Calculated properties

| Crystal | Symmetry | Theory | Remark | B/G ratio | Longitudinal speed of sound [km/s] | v$_t$ [km/s] | Average sound velocity [km/s] | T$_D$ [K] | Glass limit of κ$_{lat}$ [W/(m K)] |
|---|---|---|---|---|---|---|---|---|---|
| BiNNiSr$_2$ | P4/mmm | DFT (r2SCAN) | metallic, and in good metals electrons carry most of the heat | 1.66 | 4.20 | 2.43 | 2.69 | 280 | 0.61 |